[r2SCAN] Al3 Au4 Cu1 La2 in P-4m2, #115: 5d orbital population per La atom (occupied states) = 2.2, centroid of the occupied La 5d PDOS (E_F = 0) = -2.37 eV, 4f orbital population per La atom (occupied states) = 0.2, centroid of the occupied La 4f PDOS (E_F = 0) = -1.89 eV, 3d orbital population per Cu atom (occupied states) = 9.8, centroid of the occupied Cu 3d PDOS (E_F = 0) = -2.55 eV
[r2SCAN] Ag2 Fe1 Se8 Sn3 in R-3m, #166: 4d orbital population per Ag atom (occupied states) = 9.8, centroid of the occupied Ag 4d PDOS (E_F = 0) = -3.79 eV, 3d orbital population per Fe atom (occupied states) = 6.3, centroid of the occupied Fe 3d PDOS (E_F = 0) = -3.39 eV, 5s orbital population per Sn atom (occupied states) = 1.3, centroid of the occupied Sn 5s PDOS (E_F = 0) = -8.02 eV
[r2SCAN] Ba1 Gd2 O5 Pd1 in P4/mbm, #127: 5p orbital population per Ba atom (occupied states) = 5.9, DOS-weighted average of E − E_VBM over occupied Ba 5p states = -11.49 eV, 5d orbital population per Gd atom (occupied states) = 1.3, DOS-weighted average of E − E_VBM over occupied Gd 5d states = -2.96 eV, 4f orbital population per Gd atom (occupied states) = 7.1, DOS-weighted average of E − E_VBM over occupied Gd 4f states = -2.97 eV
[r2SCAN] Al2 Co1 Fe2 Rh1 Ti2 in P-4m2, #115: 4d orbital population per Rh atom (occupied states) = 8.3, DOS-weighted average of E − E_VBM over occupied Rh 4d states = -3.60 eV, 3p orbital population per Al atom (occupied states) = 2.5, DOS-weighted average of E − E_VBM over occupied Al 3p states = -3.42 eV
[r2SCAN] La2 Pd1 S5 Zr1 in Cmc2_1, #36: 5d orbital population per La atom (occupied states) = 1.8, 4f orbital population per La atom (occupied states) = 0.2, centroid of the occupied La 4f PDOS (E_F = 0) = -2.71 eV, 4d orbital population per Pd atom (occupied states) = 9.1, centroid of the occupied Pd 4d PDOS (E_F = 0) = -3.03 eV, 4d orbital population per Zr atom (occupied states) = 2.8
[r2SCAN] Ag3 Ba2 In4 Pt1 in P-4m2, #115: 5p orbital population per Ba atom (occupied states) = 6.0, centroid of the occupied Ba 5p PDOS (E_F = 0) = -13.80 eV, 5d orbital population per Pt atom (occupied states) = 9.2, centroid of the occupied Pt 5d PDOS (E_F = 0) = -2.85 eV, 4d orbital population per Ag atom (occupied states) = 9.8, centroid of the occupied Ag 4d PDOS (E_F = 0) = -5.05 eV
[r2SCAN] Au2ZnSb in C2/m: 5p orbital population per Sb atom (occupied states) = 3.5, centroid of the occupied Sb 5p PDOS (E_F = 0) = -3.51 eV
[r2SCAN] Ba6Y2Al4O15 in P2/c: 5p orbital population per Ba atom (occupied states) = 5.9, DOS-weighted average of E − E_VBM over occupied Ba 5p states = -10.50 eV, 4d orbital population per Y atom (occupied states) = 1.3, DOS-weighted average of E − E_VBM over occupied Y 4d states = -2.24 eV, 3p orbital population per Al atom (occupied states) = 0.8, DOS-weighted average of E − E_VBM over occupied Al 3p states = -2.49 eV
[r2SCAN] Mg14 Mn1 Zn1 in P-6m2, #187: 3d orbital population per Mn atom (occupied states) = 5.6, centroid of the occupied Mn 3d PDOS (E_F = 0) = -3.53 eV, 3d orbital population per Zn atom (occupied states) = 10, centroid of the occupied Zn 3d PDOS (E_F = 0) = -7.40 eV
[r²SCAN+rVV10] C7H5N3O in P2_1/c, #14: 2p orbital population per N atom (occupied states) = 3.3, DOS-weighted average of E − E_VBM over occupied N 2p states = -3.80 eV
[r²SCAN+rVV10] C8H20I4N2Pb in P2_1/c, #14: 6p orbital population per Pb atom (occupied states) = 1.5, DOS-weighted average of E − E_VBM over occupied Pb 6p states = -2.96 eV, 2p orbital population per C atom (occupied states) = 3.0, DOS-weighted average of E − E_VBM over occupied C 2p states = -5.11 eV, 5p orbital population per I atom (occupied states) = 5.5, DOS-weighted average of E − E_VBM over occupied I 5p states = -1.34 eV
[r2SCAN] F12 In2 O1 Zr3 in R-3m, #166: 5s orbital population per In atom (occupied states) = 1.9, DOS-weighted average of E − E_VBM over occupied In 5s states = -1.22 eV, 5p orbital population per In atom (occupied states) = 0.4, DOS-weighted average of E − E_VBM over occupied In 5p states = -4.77 eV, 4d orbital population per Zr atom (occupied states) = 1.5, DOS-weighted average of E − E_VBM over occupied Zr 4d states = -5.91 eV
[r2SCAN] B1 Cu2 La1 Rh2 in Cmm2, #35: 3d orbital population per Cu atom (occupied states) = 9.7, centroid of the occupied Cu 3d PDOS (E_F = 0) = -3.09 eV, 2p orbital population per B atom (occupied states) = 2.5, centroid of the occupied B 2p PDOS (E_F = 0) = -4.31 eV
[r2SCAN] In1 Pt4 Ti1 in Cmcm, #63: 3d orbital population per Ti atom (occupied states) = 2.7, centroid of the occupied Ti 3d PDOS (E_F = 0) = -2.83 eV, 5d orbital population per Pt atom (occupied states) = 9.0, centroid of the occupied Pt 5d PDOS (E_F = 0) = -3.52 eV, 5s orbital population per In atom (occupied states) = 1.2, centroid of the occupied In 5s PDOS (E_F = 0) = -5.61 eV
[r²SCAN+rVV10] Ca1 Cu1 Sr1 Te3 in Cmcm, #63: 3d orbital population per Cu atom (occupied states) = 9.8, centroid of the occupied Cu 3d PDOS (E_F = 0) = -2.27 eV, 5s orbital population per Te atom (occupied states) = 1.8, centroid of the occupied Te 5s PDOS (E_F = 0) = -10.45 eV, 5p orbital population per Te atom (occupied states) = 5.1, centroid of the occupied Te 5p PDOS (E_F = 0) = -1.93 eV
[r2SCAN] Ca5Pd4 in C2/m: 4d orbital population per Pd atom (occupied states) = 9.7, centroid of the occupied Pd 4d PDOS (E_F = 0) = -2.83 eV
[r2SCAN] La4SnGeO in Cmcm: 5d orbital population per La atom (occupied states) = 1.9, centroid of the occupied La 5d PDOS (E_F = 0) = -2.02 eV, 4f orbital population per La atom (occupied states) = 0.2, centroid of the occupied La 4f PDOS (E_F = 0) = -2.00 eV, 5s orbital population per Sn atom (occupied states) = 1.4, centroid of the occupied Sn 5s PDOS (E_F = 0) = -7.01 eV
[r²SCAN+U] Ga1 Li1 O8 V4 in I-4, #82: 2p orbital population per O atom (occupied states) = 5.0, DOS-weighted average of E − E_VBM over occupied O 2p states = -4.53 eV
[r²SCAN+rVV10] Te2 Y1 in Immm, #71: 4d orbital population per Y atom (occupied states) = 2.0, 5s orbital population per Te atom (occupied states) = 1.8, centroid of the occupied Te 5s PDOS (E_F = 0) = -10.62 eV, 5p orbital population per Te atom (occupied states) = 4.4, centroid of the occupied Te 5p PDOS (E_F = 0) = -2.19 eV
[r²SCAN+U] F6 Ga1 Li1 Ni1 in P4_2nm, #102: 2p orbital population per F atom (occupied states) = 5.6, DOS-weighted average of E − E_VBM over occupied F 2p states = -2.76 eV
[r²SCAN+rVV10] NaPb2ICl4 in C2/m: 6s orbital population per Pb atom (occupied states) = 2.0, DOS-weighted average of E − E_VBM over occupied Pb 6s states = -6.77 eV, 6p orbital population per Pb atom (occupied states) = 1.3, 5p orbital population per I atom (occupied states) = 5.3, DOS-weighted average of E − E_VBM over occupied I 5p states = -1.06 eV, 3p orbital population per Cl atom (occupied states) = 5.5
[r²SCAN+rVV10] Bi1 Cs1 Se2 in R-3m, #166: 5p orbital population per Cs atom (occupied states) = 6.0, DOS-weighted average of E − E_VBM over occupied Cs 5p states = -8.30 eV, 6s orbital population per Bi atom (occupied states) = 2.0, DOS-weighted average of E − E_VBM over occupied Bi 6s states = -9.69 eV, 6p orbital population per Bi atom (occupied states) = 2.2, 4p orbital population per Se atom (occupied states) = 4.8
[r²SCAN+rVV10] ordered BaSe0.5S0.5 in R-3m, #166: 5p orbital population per Ba atom (occupied states) = 6.0, DOS-weighted average of E − E_VBM over occupied Ba 5p states = -11.77 eV, 4p orbital population per Se atom (occupied states) = 5.5, DOS-weighted average of E − E_VBM over occupied Se 4p states = -0.71 eV, 3p orbital population per S atom (occupied states) = 5.5, DOS-weighted average of E − E_VBM over occupied S 3p states = -0.96 eV
[r²SCAN+U+rVV10] Cl6 Ir1 Ni1 Rb1 in P312, #149: 4p orbital population per Rb atom (occupied states) = 6.0, DOS-weighted average of E − E_VBM over occupied Rb 4p states = -10.05 eV, 3d orbital population per Ni atom (occupied states) = 8.3, DOS-weighted average of E − E_VBM over occupied Ni 3d states = -3.95 eV, 5d orbital population per Ir atom (occupied states) = 7.4, DOS-weighted average of E − E_VBM over occupied Ir 5d states = -2.13 eV
[r2SCAN] In1 Pd1 Pt2 Sn2 Y3 in Amm2, #38: 4d orbital population per Y atom (occupied states) = 2.1, centroid of the occupied Y 4d PDOS (E_F = 0) = -2.67 eV, 4d orbital population per Pd atom (occupied states) = 9.3, centroid of the occupied Pd 4d PDOS (E_F = 0) = -3.73 eV, 5d orbital population per Pt atom (occupied states) = 9.0, centroid of the occupied Pt 5d PDOS (E_F = 0) = -3.51 eV
[r2SCAN] PuSi in Pnma: 6d orbital population per Pu atom (occupied states) = 2.3, centroid of the occupied Pu 6d PDOS (E_F = 0) = -2.73 eV, 5f orbital population per Pu atom (occupied states) = 5.4, centroid of the occupied Pu 5f PDOS (E_F = 0) = -1.11 eV, 3p orbital population per Si atom (occupied states) = 2.6, centroid of the occupied Si 3p PDOS (E_F = 0) = -2.99 eV
[r2SCAN] Sr2Cu4SnAs3 in P-4m2: 3d orbital population per Cu atom (occupied states) = 9.8, centroid of the occupied Cu 3d PDOS (E_F = 0) = -3.04 eV, 5s orbital population per Sn atom (occupied states) = 1.6, centroid of the occupied Sn 5s PDOS (E_F = 0) = -7.17 eV, 5p orbital population per Sn atom (occupied states) = 3.0, centroid of the occupied Sn 5p PDOS (E_F = 0) = -3.17 eV
[r²SCAN+rVV10] Al1 Bi1 Cl4 Se1 in I-4, #82: 3p orbital population per Cl atom (occupied states) = 5.5, DOS-weighted average of E − E_VBM over occupied Cl 3p states = -2.14 eV
[r2SCAN] Ca3 Ga2 Ge1 Si1 in Imm2, #44: 4s orbital population per Ga atom (occupied states) = 1.1, centroid of the occupied Ga 4s PDOS (E_F = 0) = -7.19 eV, 4p orbital population per Ga atom (occupied states) = 2.7, centroid of the occupied Ga 4p PDOS (E_F = 0) = -3.08 eV, 4s orbital population per Ge atom (occupied states) = 1.5, centroid of the occupied Ge 4s PDOS (E_F = 0) = -8.51 eV
[r²SCAN+rVV10] Fe1 Nb1 Te3 in P2_1/m, #11: 5p orbital population per Te atom (occupied states) = 4.3, DOS-weighted average of E − E_VBM over occupied Te 5p states = -2.99 eV
[r2SCAN] O7 P2 Pd2 in C2/c, #15: 4d orbital population per Pd atom (occupied states) = 8.5, DOS-weighted average of E − E_VBM over occupied Pd 4d states = -1.55 eV, 3p orbital population per P atom (occupied states) = 1.1, DOS-weighted average of E − E_VBM over occupied P 3p states = -6.93 eV, 2p orbital population per O atom (occupied states) = 5.0, DOS-weighted average of E − E_VBM over occupied O 2p states = -4.77 eV
[r²SCAN+rVV10] Bi1 Ga2 Sn2 in P4/mbm, #127: 4s orbital population per Ga atom (occupied states) = 1.5, centroid of the occupied Ga 4s PDOS (E_F = 0) = -5.08 eV, 4p orbital population per Ga atom (occupied states) = 1.7, centroid of the occupied Ga 4p PDOS (E_F = 0) = -4.20 eV, 5s orbital population per Sn atom (occupied states) = 1.5, centroid of the occupied Sn 5s PDOS (E_F = 0) = -6.72 eV